DFT results

We ran r2SCAN+rVV10 on a top Al atom (originally bonded to 3 O) carrying 2 CF3COO (the surface has 2 H on its O atoms) on pristine amorphous Al₂O₃ surface (surface unit cell of 1.11 nm²) (remark: one patch of a glass that a learned potential made) and found that its Al Bader charge is 2.60 e, its sum of the Bader charges of the ligands is -1.80 e, its outward displacement of the Al atom is 0.73 Å, its length of the shortest bond between Al and a surface atom is 1.76 Å and its number of bonds still linking the Al atom to the surface is 3. We ran HISS on a-HfO₂/a-InGaZn₄O₇ interface with a nearby oxygen vacancy (6.6 Å from interface 2 in a-InGaZn₄O₇, coordinated by 1 Ga, 1 In and 2 Zn) (remark: one site in one model; the glass itself may hold the carrier; a lower structure may be missing; the same calculation in HSE06 missed its lab check) and found that its (+2/0) charge transition level above the a-InGaZn₄O₇ VBM is 3.19 eV. When a gain peak (mostly the symmetric Si-H stretch of SiH3 bonded to Ge) in the infrared difference spectrum (after less before, reacting groups only, field normal to the surface, 20 cm-1 line width) of the step Si2H6(g) → SiH3* + SiH3* (at two bonded surface atoms (bare Ge and bare Ge)) on Si(110) covered with hydrogen except at the reacting site (1.3 nm² supercell) is calculated with r2SCAN+rVV10 (remark: not checked against measurements; this method's intensities are noisy on Si and Ge, and weak ones by twofold or more; the product may have lower forms), the height-matched single-line IR intensity gained per simulation cell is 44 km/mol. When CH₃CH(CH₃)O(ads) on TiN(100), mixed N–Ti termination (1.07 nm² surface supercell) is calculated with rev-vdW-DF2 (remark: the surface itself rearranges; at best metastable in rev-vdW-DF2; a forced packing, past saturation), the WF at 8.4 per nm² is 2.88 eV and the q_Bader per adsorbate (average, 8.4 nm⁻²) is -0.54 e. We ran rev-vdW-DF2//r2SCAN+rVV10 on the reaction Hf* + 4 F* + CF3COOH(g) → Hf vacancy + HfF3(CF3COO)(g) + HF(g) at a top Hf atom (originally bonded to already come out onto the surface, 6.3 Å from its site, and has 6 F) on fluorinated (1̄11)-oriented slab of monoclinic HfO₂ with 18.3 × 10¹⁴ fluorine atoms per cm² (surface: rebuilt, cell area: 1.31 nm²) (remark: r2SCAN+rVV10 missed its lab check on which materials etch; the surface has many rebuilt forms, and lower ones may exist; the surface is metastable, as it has a lower form) and found that its total reaction energy per atom removed is 2.56 eV. When the reaction InCl2* + F* → In vacancy + InFCl2(g) at a top In atom (originally bonded to 3 O and 3 F) on F-terminated bixbyite In₂O₃(111) (3.4 F nm⁻²) (surface unit cell of 1.78 nm²) is calculated with r2SCAN+rVV10 (remark: not checked against measurements; a state may be metastable), the etch product desorption energy is 6.09 eV. When gaseous NbI3⁺ (doublet, cation of: niobium triiodide) is calculated with ωB97X-D3(BJ), the niobium–iodine distance (centre to ligand) is 2.514 Å and the θ_I-Nb-I is 120 °. We ran transition-state theory on rev-vdW-DF2//r2SCAN+rVV10 on the reaction C2H3O2* + NH3 → AcOH + NH2* at a full inhibitor layer of acetic acid (bound by AcOH + OH* → C2H3O2* + H2O; 0.7 per nm²) on methylated amorphous SiO₂ with 2.8 Si-CH₃/nm² and 1.4 OH/nm² (model of SiOCH) (surface cell area 1.45 nm², p = 10 Pa) (remark: r2SCAN+rVV10 missed its lab check on layers' densities and losses; one patch of a glass that a learned potential made; the slab may have a lower form) and found that its Arrhenius activation energy for reaction from the adsorbed state (250 °C) is 0.50 eV, its log10[k(250 °C)/s⁻¹] for the adsorbed precursor state reacting is 7.7, its decadic logarithm of the reverse reaction rate constant, k in s⁻¹, at 250 °C is 9.1 and its base-10 logarithm of the reactive sticking coefficient, 250 °C is -7.2.